DFT results

crystal & space group & case & theory & result \\
\hline
Hf4Ta4TeSe3 & I4mm & - & rVV10 & calculated band gap 0.00 eV \\
K$_{2}$ZrTiO$_{6}$ & Cm & +1.6% uniaxial deformation along [100] & PBEsol & mean electron mass 1.39 electron masses \\
wurtzite AlN & P63mc & +1.5% shear strain between [1-100] and [11-20] & PBEsol+D3(BJ) & mean electron mass 0.30 electron masses \\
BaSrSTe & R3m & - & WC & volume 33.9 Å³ per atom \\